Computed values

formula & symmetry & system & method & remark & ΔE$_{seg}$ (site adjacent to the fault plane, nearest position, negative = segregation favored) [eV] & ΔE$_{seg}$ (most favorable site near the fault, negative = segregation favored) [eV] \\
\hline
Ge & Fd-3m, No. 227 & P_Ge at the (111) extrinsic stacking fault, charge +1 & r2SCAN (VASP) & not checked against measurements & -0.017 & -0.018 \\